| crystal | case | method | remark | core-level Zr 3d5/2 binding energy (from the vacuum level of the adsorbate-free surface, calibrated to one measured line) [eV] |
|---|---|---|---|---|
| clean monoclinic ZrO$_{2}$($\bar{1}$11) surface | surface Zr atom (bonded to 6 O, and to F of the adsorbate; 0.8 Å below the adsorbate-free surface's top heavy atom; one of 2 alike) beside reacted hexafluorobutadiene (split into C4F4 (on O and Zr) and 2 × F (on Zr)), surface concentration Γ = 0.75 nm⁻² | PBEsol ΔSCF on r2SCAN+rVV10 geometries | its lab check passed, but had no case like this; its calibration, in a metal, may not carry over; other products may be lower; less sure for a transition metal in a compound | 186.64 |